First-principles data

Crystal	Space group	Case	Functional	ω_harm [cm^-1]
4H-SiC	P63mc	P on C's site next to interstitial C, 4H polytype, charge -1, C1 symmetry, local vibrational mode: the highest of 2, an asymmetric C-C-Si stretch	PBEsol at r²SCAN's lattice	1334